Calculations on NiPt4Co (space group P4/mmm) with HSE06 (remark: without LO-TO splitting) yield a maximum zone-center phonon frequency (no LO-TO splitting) of 244 1/cm.
With HSE06, we obtain for ScSe (space group P6_3/mmc) (in the ScTe lattice) a calculated bandgap energy of 0.00 eV.